First-principles data

compound & symmetry & system & theory & closest oxygen–bismuth distance, charge state 0 [Å] & displacement of O from the lattice site in charge state 0 [Å] \\
\hline
Bi3SbTe6 & R-3m & oxygen on the tellurium site (O_{Te}), an ordered alloy, on the 6c site with 3 Bi neighbours at a mean 3.07 Å & r2SCAN+rVV10 & 2.31 & 1.25 \\